Calculated properties

formula & space group & method & result \\
\hline
TaNbB₄ & No. 191 & DFT (PBEsol) & electrical resistivity of a square nanowire 8 nm wide at 300 K 16.4 μΩ cm \\
CuSiPS & No. 31 & HSE06 hybrid DFT & computed band gap E_g 1.1 eV \\